DFT results

1. ScY3O6 in #146, yttrium-site calcium (Ca_Y) (site 1 of 3), 1 out of 9: r2SCAN meta-GGA net spin moment of the cell 1 μB, largest spin moment on one atom 0.184 μB
2. ordered Cd0.5Zn0.5O in #156, oxygen-site nitrogen (N_O) (next to 1 Cd and 3 Zn), 5.56% N substitution: RPBE (remark: doubtful) net spin moment of the cell 1 μB, largest spin moment on one atom 0.538 μB
3. Hf3TiS4Se4 in P3m1, neutral Se vacancy (site 3 of 4), 48-atom cell: DFT (PBE) net spin moment of the cell 2 μB, largest spin moment on one atom 0.724 μB
4. demicheleite-(Br) (BiSBr), bismuth-site lead (Pb_Bi), 12.5% Pb substitution: PBE+D3(BJ) (remark: doubtful) net spin moment of the cell 0.112 μB, largest spin moment on one atom 0.021 μB
5. LiF in #139, neutral lithium vacancy (V_Li), 32-atom simulation cell, +0.5% equibiaxial strain parallel to (001): WC net spin moment of the cell 0.999 μB, largest spin moment on one atom 0.066 μB
6. H4FeO2Cl2 in C2/m, neutral Fe vacancy, 36-atom cell: DFT (PBE) net spin moment of the cell 14 μB, largest spin moment on one atom 3.610 μB
7. rhombohedral TiBaO3 in #160, neutral barium vacancy (V_Ba), 35-atom simulation cell, -1.6% equibiaxial strain parallel to (0001): DFT (PBEsol) net spin moment of the cell 2 μB, largest spin moment on one atom 0.125 μB
8. PbSi5C6 in #156, silicon-site boron (B_Si) (site 3 of 5), 1 out of 15: r2SCAN meta-GGA (remark: doubtful) net spin moment of the cell 0.360 μB, largest spin moment on one atom 0.052 μB
9. ScNaO2 in #166, sodium-site cadmium (Cd_Na), +4.5% (0001) epitaxial strain, dopant fraction 1/7: DFT-LDA (remark: doubtful) net spin moment of the cell 0.408 μB, largest spin moment on one atom 0.240 μB
10. orthorhombic perovskite PbBaO3, neutral lead vacancy (V_Pb), 30-atom host supercell: DFT (PBEsol) net spin moment of the cell 4 μB, largest spin moment on one atom 0.466 μB
11. LiNaAsPN4 in #82, neutral lithium vacancy (V_Li), 32-atom host supercell: DFT (PBEsol) net spin moment of the cell 0.934 μB, largest spin moment on one atom 0.078 μB
12. ordered K0.8Na0.2Cl in #87, neutral hydrogen interstitial (H_i), 30-atom host supercell: DFT (PBEsol) net spin moment of the cell 1 μB, largest spin moment on one atom 0.226 μB
13. ordered GaTe0.5Se0.5 in #164, neutral gallium vacancy (V_Ga) (next to 1 Ga and 3 Te), 32-atom host supercell: PBE+D3(BJ) (remark: doubtful: the moment doesn't fit the electron count, so bands are partly filled on this k-mesh) net spin moment of the cell 0.556 μB, largest spin moment on one atom 0.087 μB
14. ordered Sn0.5Ge0.5Se2 in #82, tin-site gallium (Ga_Sn), 1 out of 5: MS2 net spin moment of the cell 0.927 μB, largest spin moment on one atom 0.082 μB
15. β-Si3N4 in #176, silicon-site antimony (Sb_Si), 1 out of 18: DFT (PBEsol) net spin moment of the cell 1 μB, largest spin moment on one atom 0.152 μB
16. ordered Hg0.5Zn0.5Se in #156, selenium-site antimony (Sb_Se) (next to 3 Hg and 1 Zn), 1 out of 16: r2SCAN meta-GGA (remark: doubtful: the moment doesn't fit the electron count, so bands are partly filled on this k-mesh) net spin moment of the cell 0.654 μB, largest spin moment on one atom 0.128 μB
17. ordered In0.25Ga0.75Se in #11, indium-site silicon (Si_In), 1 out of 4: DFT-LDA (remark: doubtful) net spin moment of the cell 0.000 μB, largest spin moment on one atom 0.000 μB
18. ordered In0.75Ga0.25P0.5As0.5 in #6, neutral arsenic vacancy (V_As) (next to 1 Ga and 3 In), 32-atom host supercell: HSE06 hybrid DFT (remark: doubtful) net spin moment of the cell 0.000 μB, largest spin moment on one atom 0.000 μB
19. ordered Si1.5Ge1.5N4 in #6, germanium-site aluminum (Al_Ge) (site 3 of 3), 16.7% Al substitution: PBE+D3(BJ) (remark: doubtful: the moment doesn't fit the electron count, so bands are partly filled on this k-mesh) net spin moment of the cell 0.511 μB, largest spin moment on one atom 0.115 μB
20. SrSc2ZrO6 in Pmc21, neutral Sc interstitial, 40-atom cell: r²SCAN+rVV10 net spin moment of the cell 1 μB, largest spin moment on one atom 0.252 μB
21. MnK6O4 in #186, manganese-site indium (In_Mn), 1 out of 4: r²SCAN+rVV10 (remark: doubtful: the moment doesn't fit the electron count, so bands are partly filled on this k-mesh) net spin moment of the cell 14.22 μB, largest spin moment on one atom 3.784 μB
22. LiAlO2 in P41212, Sn substituting for Al, 1 in 8: DFT (PBEsol) net spin moment of the cell 0.926 μB, largest spin moment on one atom 0.116 μB
23. cubic K3Sb in Fm-3m, neutral K vacancy (next to 8 K), 32-atom cell: DFT (PBEsol) net spin moment of the cell 0.995 μB, largest spin moment on one atom 0.043 μB
24. AgNa5F6 in #10, neutral sodium vacancy (V_Na) (site 3 of 3), 24-atom host supercell: DFT (PBE) net spin moment of the cell 1 μB, largest spin moment on one atom 0.307 μB